{"formula": "Heusler Fe2TiAl", "xc": "r²SCAN", "D_calc [g/cc]": 6.38, "energy relative to the most stable decomposition products [meV per atom]": 43, "electronic DOS g(E_F) [per eV per atom]": 0.78}
{"formula": "Au3InBi2", "sg": "R-3m, No. 166", "xc": "r²SCAN+rVV10", "D_calc [g/cc]": 13.95, "energy relative to the most stable decomposition products [meV per atom]": 126, "atomization energy per atom [eV atom⁻¹]": 3.17, "electronic DOS g(E_F) [per eV per atom]": 0.36}
{"formula": "Pr3TlN", "sg": "Pm-3m, No. 221", "xc": "r²SCAN", "D_calc [g/cc]": 8.14, "energy relative to the most stable decomposition products [meV per atom]": -88, "electronic DOS g(E_F) [per eV per atom]": 0.36}
{"formula": "ordered Sr0.25Ca0.75O", "sg": "R-3m, No. 166", "xc": "r²SCAN+rVV10", "D_calc [g/cc]": 3.90, "energy relative to the most stable decomposition products [meV per atom]": 21, "atomization energy per atom [eV atom⁻¹]": 5.70}
{"formula": "Fe2Pt", "sg": "I4/mmm", "xc": "r²SCAN", "D_calc [g/cc]": 12.65, "energy relative to the most stable decomposition products [meV per atom]": 65, "atomization energy per atom [eV atom⁻¹]": 5.19, "electronic DOS g(E_F) [per eV per atom]": 0.62}
{"formula": "CdAsP", "sg": "Pna21", "xc": "r²SCAN", "D_calc [g/cc]": 4.73, "energy relative to the most stable decomposition products [meV per atom]": 27, "atomization energy per atom [eV atom⁻¹]": 2.59}
{"formula": "KInSe2", "sg": "Fdd2", "xc": "r²SCAN+rVV10", "D_calc [g/cc]": 4.13, "atomization energy per atom [eV atom⁻¹]": 3.31}
{"formula": "ZnAl10O16", "sg": "R3m", "xc": "r²SCAN", "D_calc [g/cc]": 3.92, "energy relative to the most stable decomposition products [meV per atom]": 29, "atomization energy per atom [eV atom⁻¹]": 6.24}
{"formula": "Cu8MnSn3Se4S8", "sg": "Cm", "xc": "r²SCAN", "D_calc [g/cc]": 5.02, "energy relative to the most stable decomposition products [meV per atom]": 29, "atomization energy per atom [eV atom⁻¹]": 3.67, "electronic DOS g(E_F) [per eV per atom]": 0.29}
{"formula": "Ba16FeSc7Mo8O48", "sg": "I4/mmm, No. 139", "xc": "r²SCANh", "D_calc [g/cc]": 6.26, "energy relative to the most stable decomposition products [meV per atom]": 0}
{"formula": "Mg2FeAlTi2(PO4)6", "sg": "R3", "xc": "r²SCAN+U", "D_calc [g/cc]": 3.12, "energy relative to the most stable decomposition products [meV per atom]": 2}
{"formula": "La3Co2B2N3", "sg": "I4/mmm, No. 139", "xc": "r²SCAN", "D_calc [g/cc]": 7.14, "energy relative to the most stable decomposition products [meV per atom]": 23, "atomization energy per atom [eV atom⁻¹]": 5.88, "electronic DOS g(E_F) [per eV per atom]": 0.23}
{"formula": "ordered InAs0.25P0.75", "sg": "Amm2, No. 38", "xc": "r²SCAN+rVV10", "D_calc [g/cc]": 4.98, "energy relative to the most stable decomposition products [meV per atom]": 4, "atomization energy per atom [eV atom⁻¹]": 3.38}
{"formula": "KSbP2S6", "sg": "P2_1, No. 4", "xc": "r²SCAN", "D_calc [g/cc]": 2.69, "energy relative to the most stable decomposition products [meV per atom]": -25, "atomization energy per atom [eV atom⁻¹]": 3.36}
{"formula": "Cu2MnSe4", "sg": "Imma, No. 74", "xc": "r²SCAN", "D_calc [g/cc]": 5.98, "energy relative to the most stable decomposition products [meV per atom]": 50, "atomization energy per atom [eV atom⁻¹]": 3.38, "electronic DOS g(E_F) [per eV per atom]": 0.48}
{"formula": "Cs3Ca2Br7", "sg": "I4/mmm, No. 139", "xc": "r²SCAN", "D_calc [g/cc]": 3.62, "energy relative to the most stable decomposition products [meV per atom]": 0, "atomization energy per atom [eV atom⁻¹]": 3.52}
{"formula": "TiNbAs", "sg": "Pnma, No. 62", "xc": "r²SCAN", "D_calc [g/cc]": 7.16, "energy relative to the most stable decomposition products [meV per atom]": -12, "atomization energy per atom [eV atom⁻¹]": 5.47, "electronic DOS g(E_F) [per eV per atom]": 0.49}
{"formula": "Ba7Ir6O19", "sg": "C2/m, No. 12", "xc": "r²SCAN", "D_calc [g/cc]": 8.65, "energy relative to the most stable decomposition products [meV per atom]": 1, "atomization energy per atom [eV atom⁻¹]": 5.37}
{"formula": "CuNbTe2", "sg": "P2_1/m, No. 11", "xc": "r²SCAN", "D_calc [g/cc]": 7.53, "energy relative to the most stable decomposition products [meV per atom]": 24, "atomization energy per atom [eV atom⁻¹]": 4.12, "electronic DOS g(E_F) [per eV per atom]": 0.34}
{"formula": "Cr2GeC MAX phase", "xc": "r²SCAN", "D_calc [g/cc]": 6.57, "energy relative to the most stable decomposition products [meV per atom]": -10, "atomization energy per atom [eV atom⁻¹]": 4.66, "electronic DOS g(E_F) [per eV per atom]": 0.71, "measured": "density = 6.88 g/cm³"}
{"formula": "LiEu2Hg", "sg": "P4/mmm, No. 123", "xc": "r²SCAN+rVV10", "D_calc [g/cc]": 7.16, "energy relative to the most stable decomposition products [meV per atom]": 17, "atomization energy per atom [eV atom⁻¹]": 2.11, "electronic DOS g(E_F) [per eV per atom]": 0.79}
{"formula": "MgNb2B6", "sg": "P6/mmm", "xc": "r²SCAN", "D_calc [g/cc]": 5.41, "energy relative to the most stable decomposition products [meV per atom]": 32, "atomization energy per atom [eV atom⁻¹]": 6.34, "electronic DOS g(E_F) [per eV per atom]": 0.29}
{"formula": "KPt4Ge2", "sg": "P42/mnm", "xc": "r²SCAN+rVV10", "D_calc [g/cc]": 13.13, "energy relative to the most stable decomposition products [meV per atom]": 3, "atomization energy per atom [eV atom⁻¹]": 5.22, "electronic DOS g(E_F) [per eV per atom]": 0.30}
{"formula": "NbIr", "sg": "P4/mmm", "xc": "r²SCAN", "D_calc [g/cc]": 14.95, "energy relative to the most stable decomposition products [meV per atom]": -1, "atomization energy per atom [eV atom⁻¹]": 7.37, "electronic DOS g(E_F) [per eV per atom]": 0.75, "measured": "density = 15.2 g/cm³ (L1_0)"}